{"formula": "trigonal BaMg₂P₂O₈", "sg": "P3̄, no. 147", "xc": "r2SCAN", "electron band mass [m_e]": 0.53}